Simulation summary

| compound | space group | case | method | remark | result |
|---|---|---|---|---|---|
| a-In-Ga-O (cation ratio In:Ga = 1:2) | - | Ga atom (bonded to 4 O at 1.82 to 1.88 Å) (the lower in coupling of 2 such), defect-free quenched configuration #5 | r²SCAN with semicore states | such values missed their lab check; a learned potential made the glass | ⁷¹Ga QCC (C_Q) -14.6 MHz |
| dissociation of adsorbed MoF6 into adsorbed MoF5 and F on CO-precovered Mo(321) (7.2 CO per nm²) | - | 1.11 nm² of surface per periodic cell | harmonic transition-state theory on RPBE//rev-vdW-DF2 | the layer rearranges into a higher form than its reference, and a lower one may exist; an adsorbed state may be short-lived; may be too fast, as any rise to the separated fragments isn't counted | log10 of the rate constant of the forward reaction in s⁻¹ at 200 °C 4.1; log10 of the rate constant of the forward reaction in s⁻¹ at 300 °C 5.2; log10 of the rate constant of the forward reaction in s⁻¹ at 400 °C 6.1 |
| TiTaN2 | I41/amd | Sb migration by the vacancy mechanism, an ordered alloy, on N's site, paired with a vacancy of N | DFT-r2SCAN | - | net Bader charge of the Sb atom in the transition state -0.97 e; magnetic moment of Sb at the transition state 0 μB; V_rel (saddle point) 25.2 Å3; closest Sb-Ti contact in the saddle-point configuration 2.43 angstrom; closest Sb-Ta contact in the saddle-point configuration 2.49 angstrom; closest Sb-N contact in the saddle-point configuration 2.56 angstrom |
| undercoordinated In with one dangling bond, two bonds to P and one to O near the interface of Al2O3-capped, In-terminated InP(001) | - | 0.5 Å into the InP from interface 1, the upper cation-terminated (001) face of InP against Al2O3, total charge 0, reaction: In• + HCl → In-Cl + H | r²SCAN+rVV10 | one path at one site in one model; the released atom ends up bonded, not free; not checked against measurements | relative energy of the initial state (zero: separated neutral dangling bond and HCl gas molecule) -0.50 eV |
| Ir(cyclo[CCH2CH2CHCHCH2CH2CH])(MeCp) adsorbed on Ir(100) | - | - | optB88-vdW//rev-vdW-DF2 | the same calculation in rev-vdW-DF2 missed its lab check; an adsorbate's ring lies on the surface, and has nearly left its metal | energy of formation from Ir(s), CH4(g) and H2(g) 10.43 eV |
| gas-phase dissociative ionization e⁻ + S(NEt2)2 → S(NEt2)⁺ + NEt2 + 2 e⁻ | - | - | ωB97M-V//ωB97X-D3(BJ) | not checked against measurements | thermodynamic threshold energy at 0 K 9.42 eV |
| alpha-quartz silicon(IV) oxide | P3221 | S_O–Va_Si, charge -1, spin 1/2, about C1 symmetry, nucleus: Si with 4 O at 1.62 to 1.83 Å and 1 S at 2.26 Å, 2.26 Å from the atom with the most spin | DFT-HSE06 | this charge is never the stable one | spin-up minus spin-down electron count in the atom's Voronoi cell 0.013 electrons; PAW-sphere s spin population of the atom -0.002 electrons; spin-up minus spin-down p occupation in the atom's PAW sphere -0.001 electrons; atomic d spin population ρd (PAW sphere) 0.002 electrons |
| a-Ga-Zn-O (cation ratio Ga:Zn = 1:5) | - | O atom (neighbours Ga at 1.85 Å (which has 4 O), Zn at 1.94 Å (4 O), Zn at 1.99 Å (4 O); 2.36 Å from the defect) at an O vacancy (charge +2; the missing O was bonded to 1 Ga and 2 Zn; nearest metals Zn at 2.0 Å, Zn at 2.7 Å, Ga at 2.7 Å, Zn at 2.8 Å and Zn at 3.0 Å), spectrum broadened by 1 eV, photon energies calibrated using the experimental ZnO peak | LAK with a full core hole on r²SCAN geometries | not checked against measurements; a learned potential made the glass; includes a lasting rearrangement of the glass | O K-edge absorption cross section at the 1st of 4 peaks 0.76 Mb; O K-edge XAS peak cross-section (peak 2 of 4) 0.78 Mb; O K-edge XANES peak cross-section (peak 3 of 4) 0.64 Mb; cross section at the 4th of 4 maxima in the O K-edge XANES 0.52 Mb |
| α-Ga2O3 | R-3c | W on Ga's site, charge +3 | DFT-PBEsol | - | W self-force constant along the softest principal axis 37.0 eV/Å²; intermediate principal value of the onsite force-constant tensor Φii of the tungsten atom 43.4 eV/Å²; on-site force constant of W along the stiffest direction 43.4 eV/Å² |
| intermediate in the gas-phase exchange of ligands between WH3(O)Cl and BH3 to give WH4(O) and BH2Cl | - | spin multiplicity 1, containing both the breaking and the forming bonds | ωB97M-V//ωB97X-D3(BJ) | not checked against measurements | enthalpy minus the summed enthalpies of the isolated reactants, all at 298 K -96.5 kJ mol⁻¹ |
| non-crystalline Si3N4 with 4.3 F and 4.3 NH terminations per nm² | - | surface Si atom (bonded to 3 N, and to O of the adsorbate; 1.7 Å below the adsorbate-free surface's top heavy atom) beside reacted O3 (split into O (on N) and O2 (on Si)), adsorbate coverage of 0.86 per nm² | PBEsol ΔSCF on r²SCAN+rVV10 geometries | its lab check passed, but had no case like this; one small patch, and a learned potential made the glass; the surface is metastable, as it has a lower form; other products may be lower | binding energy Eb of the silicon 2p3/2 level with respect to the vacuum level of the surface without adsorbates (calibrated to one measured line) 106.98 eV; silicon 2p3/2 core-electron binding energy shift (ΔCEBE) from the same level in the substrate 0.12 eV |
| amorphous phase of In-Ga-Zn-O with 2:3:1 cation stoichiometry | - | Ga atom (bonded to 4 O; to 5 O without the defect; 3.83 Å from the defect) at an O vacancy (charge +2; the missing O was bonded to 1 In, 1 Ga and 1 Zn; nearest metals Zn at 1.7 Å, Ga at 1.9 Å, In at 2.3 Å, Ga at 3.5 Å and Ga at 3.8 Å) | LAK on r²SCAN geometries | such values missed their lab check; a learned potential made the glass | ⁷¹Ga QCC (C_Q) 22.6 MHz |